1. unsupported 8-cation-layer HfO2 (011) slab cleaved from the monoclinic P21/c phase, with 2 adsorbed H2O per face in a 37 Å² surface unit cell: r²SCAN+rVV10 (remark: not checked against measurements) energy with respect to the bulk monoclinic (P21/c) phase and isolated H2O at 0 K 81.0 meV per cation
2. amorphous SiO2 with 4.1 OH/nm², HfCl4 adsorbed on a full inhibitor layer of pivalic acid (bound by tBuCOOH + OH* → C5H9O2* + H2O; 2.8 per nm²), 1.45 nm² supercell: rev-vdW-DF2//r²SCAN+rVV10 (remark: not checked against measurements; one patch of a glass that a learned potential made; the slab has a lower form) molecular adsorption energy, E(surface + molecule) − E(surface) − E(molecule) -0.79 eV
3. anion-substituted WZ Zn0.67Mg0.33O ([S] = 4.17% of anions), unstressed single-domain crystal, disorder represented by a single Zn32Mg16O46S2 quasirandom cell: HSE06 (remark: not checked against measurements) C11 202 GPa, C12 110 GPa, C13 96 GPa, C33 191 GPa, C44 46 GPa
4. aqueous cleavage of the Sn-O bond of Sn(OH)3-OGa(OH)2(H2O) (a cluster model of an oxide of In, Ga, Zn or Sn, such as IGZO or ITO) by HF, 3 additional explicit water molecules, 1 M etchant, pathway in which the metal first binds the incoming group: ωB97M-V/SMD//B3LYP-D4 (remark: this method missed its lab check; the metal has fewer neighbors than in many solids, so may react far more easily than its film; the metal may hold too few waters; ωB97M-V's barriers on metals are below measured ones; forms with a further bridge, which can be much lower, were left out) ΔG‡ at 25 °C (maximum rise in G from the reactants or any prior minimum) 52.8 kJ/mol, log10 of the reaction rate per bond in 1/s from the Eyring equation at 25 °C with 1 M etchant 3.5
5. one Sn atom on free-standing monolayer 1H-MoTe2 with two Te vacancies, one in each face and as close as they can be: rev-vdW-DF2 on r²SCAN+rVV10 geometries (remark: the same calculation in r2SCAN+rVV10 missed its lab check) −ΔE_ads at the most stable site, relative to the free atom 3.05 eV, transition-state energy relative to the isolated atom, for passage through the sheet -2.43 eV, lowest-energy-site energy with respect to an adatom on the pristine monolayer -1.87 eV, transition-state energy for passing through the sheet, relative to an adatom on the pristine sheet -1.25 eV
6. reaction Rh(acac)(CO)2* → Rh(CH3C(O)CHC(CH2)O)(CO)2* + H* on Rh(111) precovered with 6.4 CH3 per nm², 1.57 nm² cell, acac: acetylacetonate: RPBE//rev-vdW-DF2 (remark: the barrier may be too high, as the path starts above the reactants' lowest state) energy barrier for the surface reaction from the adsorbed initial state 2.34 eV, transition-state energy referenced to the vapor-phase reactant 2.11 eV, transition-state energy relative to that on the clean surface, both referenced to the gas phase 2.36 eV
7. the gas-phase dissociation HfMeCl3 → HfMeCl2 + Cl: r²SCAN-D4//ωB97X-D3(BJ) (remark: not checked against measurements) bond strength (BDE, 0 K) 5.43 eV
8. InGaZnO4 in a low-density amorphous state at 4.75 g/cm³, O atom (bonded to 1 In, 1 Ga and 1 Zn; 2.87 Å from the defect) at an O vacancy holding one H (charge +1; as H on metal; the missing O was bonded to 1 In and 2 Ga; nearest metals In at 2.0 Å, Ga at 2.7 Å, Ga at 2.9 Å, Zn at 3.2 Å and Zn at 3.3 Å): r²SCAN (remark: such values missed their lab check; a learned potential made the glass; includes a lasting rearrangement of the glass) ¹⁷O quadrupole coupling constant (C_Q) 5.25 MHz, quadrupolar asymmetry parameter ηQ 0.31
9. polar o-ZrO2 with 6.25% of the cations replaced by Ge, (001) thin film under +1% epitaxial strain, equal biaxial, one Zr30Ge2O64 SQS supercell, single-domain, Cartesian 1 along the longest lattice vector of the polar cell, 3 along +P with fluorite as the zero of polarization: PBEsol (remark: not checked against measurements) piezoelectric constant e33 -1.97 C m⁻², piezoelectric constant e31 -2.51 C m⁻², piezoelectric constant e32 -2.02 C m⁻², piezoelectric constant e15 -0.47 C m⁻², piezoelectric constant e24 0.90 C m⁻²
10. β-Si3N4 in P63/m, C on Si's site next to a vacancy of N, charge -2, spin 1/2, on the N site with 3 Si at a mean 1.74 Å, about C1 symmetry, nucleus: Si with 4 N at 1.72 to 1.77 Å, 3.05 Å from the atom with the most spin: HSE06 spin density integrated over the atom's Voronoi cell 0.020 electrons, spin-up minus spin-down s occupation in the atom's PAW sphere 0.003 electrons, PAW-sphere p spin population of the atom 0.006 electrons, d-orbital spin population in the atom's PAW sphere 0.004 electrons
11. TaN in P-62m, No. 189, oxygen trapped by the nitrogen vacancy, N vacancy creation plus O insertion beside 5 Ta, chemical potentials set by O2 gas and pure nitrogen: r²SCAN (remark: not checked against measurements) energy of solution ΔE_sol (ZPE not included) -0.63 eV, dissolution energy including zero-point vibrational energy -0.59 eV
12. an isolated pair of neutral Al and Y atoms, lowest electronic state found, classical scattering by the repulsive part of the potential, by centre-of-mass energy: scalar-relativistic PBE0 (remark: not checked against measurements) σMT(E = 100 eV) 3.89 Å², σMT(E = 300 eV) 2.16 Å², σMT(E = 1000 eV) 1.03 Å², σMT(E = 3000 eV) 0.481 Å²
13. gaseous AsH2(OtBu), name: (tert-butoxy)arsine: ωB97M-V//ωB97X-D3(BJ) O 2p component of the MO emptied upon vertical ionization 42 %, As 4p component of the MO emptied upon vertical ionization 23 %, H 1s component of the MO emptied upon vertical ionization 14 %, C 2p component of the MO emptied upon vertical ionization 12 %, As 4s component of the MO emptied upon vertical ionization 6 %, root-mean-square orbital radius r_rms of the electron removed by vertical ionization 1.8 Å
14. gas-phase protolysis Cu(Me-amd) + N2H4 → Cu(NH2NH) + HMe-amd, HMe-amd: N,N'-dimethylacetamidine, Me-amd: N,N'-dimethylacetamidinate: transition-state theory with Eckart tunneling on ωB97M-V//ωB97X-D3(BJ) (remark: this method missed its lab check on rates; in ωB97M-V at 300 °C it's limited by the products' separation, so only an upper bound; overstated, as the saddle lies below the reactants; the pair may be trapped as a complex) log10(k∞/k_coll) at 100 °C -9.0, log10(k∞/k_coll) at 200 °C -6.8, log10(k∞/k_coll) at 300 °C -5.4, log10(k∞/k_coll) at 400 °C -4.4
15. clean MgO(100) surface, surface O atom (bonded to 4 Mg, and to Zr of the adsorbate; 0.5 Å above the adsorbate-free surface's top heavy atom) beside intact adsorbed ZrCl4, surface concentration Γ = 0.71 nm⁻²: r²SCAN+rVV10 (remark: a bond of the surface opens) r(O-Mg) 2.30 Å, interatomic distance of the O-Zr bond (substrate to adsorbate) 1.92 Å
16. ligand redistribution NbI5(g) + BH3(g) → NbHI4(g) + BH2I(g): collision-limit rate theory on PBE0-D3(BJ)//ωB97X-D3(BJ) (remark: not checked against measurements; no saddle was found, and the real rate may be far lower; one step's saddle wasn't found in DFT) log10 of an upper limit on the rate constant (cm³ molecule⁻¹ s⁻¹) at 100 °C in the high-pressure limit -9.5, log10 of an upper limit on the rate constant (cm³ molecule⁻¹ s⁻¹) at 200 °C in the high-pressure limit -9.4, log10 of an upper limit on the rate constant (cm³ molecule⁻¹ s⁻¹) at 300 °C in the high-pressure limit -9.3, log10 of an upper limit on the rate constant (cm³ molecule⁻¹ s⁻¹) at 400 °C in the high-pressure limit -9.2